Calculated properties

MoSbS4 in P-1, element: Sb
functional: r²SCAN+rVV10, calibrated
isomer shift of ¹²¹Sb: -1.82 mm/s

ordered BaTe0.5Se0.5 in R-3m
functional: r²SCAN+rVV10
shear modulus: 21 GPa
Young's modulus: 52 GPa